Simulation summary

Formula; Space group; System; Functional; Remark; Result
K12SiTe3F10; Pmmm; (110) surface; DD-RSH-CAM, as a correction to r2SCAN; the crystal distorts in a learned potential; "electron affinity (EA) from the DD-RSH-CAM hybrid functional -0.85 eV; ionisation energy of the most stable surface (DD-RSH-CAM) 3.93 eV"
La6O12W(21-31) slab; R-3; -; r²SCAN; on (21−31), nearest to O; "r²SCAN barrier height E_b for dissociative chemisorption of gaseous H2 0.46 eV; DFT-r2SCAN reaction barrier for H2 dissociation from the adsorbed molecular precursor 0.56 eV; r2SCAN saddle-point energy for H2 dissociation 0.46 eV"
HfLuN4Ta; P21/c; -; r²SCAN; -; cell volume per atom 11.9 Å^3/atom
Ca9K2Ni6P24Ru18; Cmm2; -; r²SCAN; -; magnetization M 0.00 Bohr magnetons per atom